With r2SCAN+U+rVV10, we obtain for Pb3FeAs8O24 in C2/m, no. 12 (remark: the magnetic order is undecided) a net spin moment of 0.00 μB per atom.
With r²SCAN, we obtain for SrTiGeO5 in Cc, no. 9 a net spin moment of 0.00 μB per atom.
With r²SCAN, we obtain for CdTeO4 in P2/c, no. 13 a net spin moment of 0.00 μB per atom.
Calculations on half-Heusler LiZnSb with GGA-PBE yield a net spin moment of 0.00 μB per atom.
With r2SCAN+rVV10, we obtain for intermetallic LaMgBi in I4/mmm, no. 139 a net spin moment of 0.00 μB per atom.
With GGA-PBE, we obtain for LaNiBN in P4/nmm, no. 129 a net spin moment of 0.00 μB per atom.
With PBE0, we obtain for BeCO3 in P4122 a net spin moment of 0.00 μB per atom.
With r2SCAN+U, we obtain for Ni3(OH)2F4 in Pmn2_1, no. 31 a net spin moment of 0.00 μB per atom.
Calculations on the calcium chromium phosphide CaCrP in Pnma, no. 62 with r²SCAN yield a net spin moment of 0.00 μB per atom.
With GGA-PBE, we obtain for the barium neodymium vanadium oxide BaNdV2O6 in P4/mmm, no. 123 (remark: 4f moments left out) a net spin moment of 0.00 μB per atom.
With r²SCAN, we obtain for the cesium praseodymium sulfide Cs3PrS3 in C2/m, no. 12 (remark: 4f moments left out) a net spin moment of 0.00 μB per atom.
Calculations on intermetallic LiLa2Cd in Fm-3m, no. 225 with r²SCAN yield a net spin moment of 0.17 μB per atom.
With HSE, we obtain for Ca2TiSiO6 in I4/m, no. 87 a net spin moment of 0.00 μB per atom.
With GGA-PBEsol, we obtain for the lutetium hafnium niobium oxide Lu3Hf4Nb3O20 in P-1, no. 2 a net spin moment of 0.00 μB per atom.
Calculations on Na3LaI3Br3 in Cm, no. 8 with r2SCAN+rVV10 yield a net spin moment of 0.00 μB per atom.
Calculations on Li5AgAs2 in P-6m2 with r2SCAN+rVV10 yield a net spin moment of 0.00 μB per atom.
Calculations on Cs2AgSnAs2Cl in I-4m2, no. 119 with r²SCAN yield a net spin moment of 0.00 μB per atom.
With r²SCAN, we obtain for cubic Laves phase CeNi2 a net spin moment of 0.00 μB per atom.
Calculations on FeOCl2 in P1, no. 1 with r2SCAN+U yield a net spin moment of 0.00 μB per atom.
Calculations on ordered NaSn0.5Ge0.5 in P1, no. 1 with r²SCAN yield a net spin moment of 0.00 μB per atom.
With r²SCAN, we obtain for U2PN5 in Cmc2_1, no. 36 a net spin moment of 0.25 μB per atom.
With r²SCAN, we obtain for intermetallic Lu2Ni17 in R-3m, no. 166 a net spin moment of 0.47 μB per atom. In experiments on Lu2Ni17 (P63/mmc), the saturation moment per atom is 0.263 μB (possible nickel contamination, not corrected).
With r2SCAN+rVV10, we obtain for CuTaNbS4 in P3m1 a net spin moment of 0.00 μB per atom.
Calculations on the strontium palladium oxide SrPdO2 in P4/mmm, no. 123 with HSE yield a net spin moment of 0.00 μB per atom.